amorphous InGaZnO4 (cooled at 3 K/ps), O atom (bonded to 1 In, 1 Ga and 1 Zn at 1.88 to 2.12 Å), defect-free, quenched sample 5; LAK on r2SCAN geometries (remark: such values missed their lab check; a learned potential made the glass); C_Q(¹⁷O) 3.92 MHz